Calculated properties

Within r²SCAN, Nb2Co3Pt4 (C2/m, no. 12) is found to have a bulk modulus of 232 GPa.